First-principles data

Calculations on the reaction B-C + CH3OH → B-OCH3 + H-C of one molecule with one B-C bond in a-SiBCN (8 at.% H, Si28B24N54C8H10 supercell) (at one 1.42 Å bond picked for a low product, with the attacked B bonded to 1 N and 1 C, and the leaving C to 1 B and 2 Si at angles of 117° and 125° to the bond, before the molecule comes) with r2SCAN+rVV10 (remark: the glass is a bond-switching model) yield an atoms-in-molecules (AIM) charge on the B undergoing attack of 2.06 e and a net Bader charge on the departing C of -2.62 e. With r2SCAN+rVV10, we obtain for the reaction B-O + H2 → B-H + H-O of one molecule with one B-O bond in B-doped silica glass with B/Si = 4/15 (simulated as Si30B8O72) (one 1.37 Å B–O bond chosen for a low transition state, attacked B bonded to 3 O, leaving O bonded to 1 B and 1 Si at 125° to the bond, at the transition state) (remark: the glass is a bond-switching model; the attacked bond doesn't fully break) an atoms-in-molecules (AIM) charge on the B undergoing attack of 2.36 e, a net Bader charge on the departing O of -1.54 e, a partial charge (Bader) on the attacking H of the molecule of -0.53 e and a Bader charge on the transferred H atom of 0.53 e.